rock-salt LaP [Fm-3m], (001) surface, 12.1 Å film | WC | vacuum work function 3.71 eV
rock-salt InN [Fm-3m] | GGA-PBE | unit cell dimension a 4.708 Å | ρ 8.198 g cm⁻³ | average nearest-neighbor distance ⟨d_NN⟩ 2.354 Å | shortest interatomic distance d_min 2.354 Å; vs observed: InN (P63mc): density 6.81 g/cm³ (298 K)
Sc4In2Al3GaN10 [Cm] | GGA-PBEsol | computed bandgap 0.86 eV
C38-type AlMnGe, (100)-oriented surface, 7.7 Å film | GGA-PBEsol | average nearest-neighbor distance ⟨d_NN⟩ 2.474 Å | slab thickness between the outermost nuclei 6.069 Å | shortest interatomic distance d_min 2.437 Å
TiGeSi [F222] | optB86b-vdW | D(E) averaged from about 0.2 eV below to about 0.2 eV above E_F 0.365 states/eV per atom
beta-Ga2Se3, (010)-oriented surface, 18.0 Å film | BLYP | ionization potential (IP) 5.22 eV
ordered W0.5Mo0.5N [Imm2] | GGA-PBE | unit cell dimension a 2.871 Å | b 5.750 Å | c lattice constant 4.973 Å
Pd2SrAs2 [P4/nmm], (100)-oriented surface, 4.5 Å film | GGA-PBE | D(E) averaged from about 0.2 eV below to about 0.2 eV above E_F 0.740 states/eV per atom
ordered InP0.5Sb0.5 [P3m1], (11-20)-oriented surface, 6.6 Å film | GGA-PBEsol | ionization potential (IP) 5.04 eV
TiSi [Cmmm], (010)-oriented surface, 12.4 Å film | GGA-PBEsol | γ_surf 1.36 J m⁻²
ordered RhSi0.5Ge0.5 [Pmc21], (010)-oriented surface, 19.3 Å film | r²SCAN | γ_surf 2.26 J m⁻²
GeSb2S4 [R3m], Li substituting for Ge, 1 in 4 | PET-OMat-S (machine-learned potential) (remark: doubtful: it includes the strain energy of another functional's geometry) | substitutional energy -1.50 eV
rhombohedral MoS2, 2D sheet, 5 layers | SevenNet-l3i5+D3(BJ) (machine-learned potential) | cleavage energy 0.56 J m⁻²
KSbO2 [C2/c], (001)-oriented surface, 4.6 Å film | GGA-PBEsol | ionization potential (IP) 4.54 eV
ordered In0.5Al0.5GaO3 [R3] | GGA-PBEsol | ΔE_mix vs. R3 InGa3O6 and R3 InAl3O6 1.934 meV/atom
ordered W0.5Mo0.5Se2 [P-6m2], substitutional Ta impurity at the W site, 1 in 4 | GGA-PBE (remark: doubtful: the moment doesn't fit the electron count, so bands are partly filled on this k-mesh) | total spin magnetic moment of the cell 0.578 μB | maximum site-projected spin moment 0.148 μB